[r²SCAN] As4 Ga5 P1 (R-3m), at the lattice parameters of In5PAs4: mean distance to the nearest neighbour = 2.592 Å, mean distance from the Ga site to its 6 nearest neighbours = 2.858 Å
[r²SCAN] V8CrMo3 (C2/m), +1.5% biaxial strain in the (100) plane, other dimensions held: mean distance to the nearest neighbour = 2.576 Å, shortest distance from V to its first shell of neighbours = 2.550 Å, longest distance from V to its first shell of neighbours = 3.112 Å
[r²SCAN] N2 Sc3 Sn2 Ti1 (P3m1), (0001)-plane biaxial strain: +1.6%, cell clamped out of plane: mean distance to the nearest neighbour = 2.423 Å, shortest distance from N to its first shell of neighbours = 2.178 Å, longest distance from N to its first shell of neighbours = 2.247 Å
[r²SCAN] Ti2Ta3Si4 (P21/c), on the lattice of Hf2Ta3Si4: mean distance to the nearest neighbour = 2.560 Å, mean distance from the Ti site to its 7 nearest neighbours = 2.811 Å